Calculated properties

1. AlN (P63mc), wurtzite structure, in hydrostatic tension: DFT-r2SCAN minimum Al–N distance at maximum stress among atoms that are neighbors in the unstrained crystal 2.13 Å, largest separation of initially neighbouring aluminum and nitrogen atoms at the highest stress reached 2.19 Å